Computed values

Crystal	Symmetry	Case	Functional	Result
Zn$_5$MgO$_6$	No. 8	-0.75% (001) biaxial strain	GGA-PBE	maximum distance from O to its first-shell neighbors 2.014 angstrom; out-of-plane strain ε$_⊥$ for the (001) orientation 0.837 %
TiBaO$_3$	No. 20	-	GGA-PBE	maximum distance from O to its first-shell neighbors 2.004 angstrom
ordered Hf$_{0.5}$Ti$_{0.5}$WO$_4$	No. 47	-	r²SCAN	maximum distance from O to its first-shell neighbors 2.057 angstrom
Sc2InAl3Mg3O12	Cm	+1% biaxial strain in the (001) plane	r²SCAN	maximum distance from O to its first-shell neighbors 2.194 angstrom; out-of-plane strain ε$_⊥$ for the (001) orientation -0.864 %